## YZr3N4 (space group Pm-3m)
DFT (LDA) results
G: 169 GPa
Young's modulus: 416 GPa

## Bi2MgTe4 (space group No. 166)
r2SCAN+rVV10 results
G: 19 GPa
Young's modulus: 47 GPa

## In3AsSe3 (space group R3m)
r2SCAN+rVV10 results
G: 20 GPa
Young's modulus: 52 GPa

## AlSbO4 (space group No. 65)
DFT (r2SCAN) results
G: 135 GPa
Young's modulus: 337 GPa